With harmonic transition-state theory on rev-vdW-DF2, we obtain for the elementary step Ir(CH<sub>2</sub>CHCH<sub>2</sub>)<sub>2</sub>* + O* → Ir(CH<sub>2</sub>CHCH<sub>2</sub>)* + CH<sub>2</sub>CH(CH<sub>2</sub>)O* on Ir(111) (remark: this method missed its lab check on barriers; the saddle is only one stage's, and another may be higher; a lower path, on which other bonds change too, may exist; the barrier may be far too high, as the path may not begin at the reactant's lowest pose; DFT didn't follow the whole path) a log10 of the site-normalized forward rate constant in s⁻¹ at unit coverages, 200 °C of -5.5, a log10 of the site-normalized forward rate constant in s⁻¹ at unit coverages, 300 °C of -2.2, a log10 of the site-normalized forward rate constant in s⁻¹ at unit coverages, 400 °C of 0.2 and a log10 of the reverse rate constant in s⁻¹ at 300 °C, per site at unit coverages of -0.2. With harmonic transition-state theory on rev-vdW-DF2, we obtain for the reaction Rh(hfac)(CO)2* → Rh(CF3C(O)CC(CF3)O)(CO)2* + H* on Rh(111) precovered with 5.7 NH per nm² (1.57 nm² cell, hfac: hexafluoroacetylacetonate) (remark: this method missed its lab check on clean surfaces' barriers; the barrier may be too high, as the path starts above the reactants' lowest state; may be too fast, as any rise to the separated fragments isn't counted) a log₁₀ of the forward rate constant k<sub>f</sub> (s⁻¹) at 200 °C of -7.0, a log₁₀ of the forward rate constant k<sub>f</sub> (s⁻¹) at 300 °C of -3.6, a log₁₀ of the forward rate constant k<sub>f</sub> (s⁻¹) at 400 °C of -1.2 and a log10(reaction probability per collision from the gas) at 300 °C, site blocking by the layer ignored of 0.0. With harmonic transition-state theory on rev-vdW-DF2, we obtain for RuF5* → RuF4* + F* on Ru(0001) precovered with 15.7 Zn/nm² (1.02 nm² of surface per periodic cell) (remark: this method missed its lab check on clean surfaces' barriers; an adsorbed state may be short-lived; it may split as it lands; may be too fast, as any rise to the separated fragments isn't counted) a log₁₀ of the forward rate constant k<sub>f</sub> (s⁻¹) at 200 °C of 9.6, a log₁₀ of the forward rate constant k<sub>f</sub> (s⁻¹) at 300 °C of 9.9 and a log₁₀ of the forward rate constant k<sub>f</sub> (s⁻¹) at 400 °C of 10.1.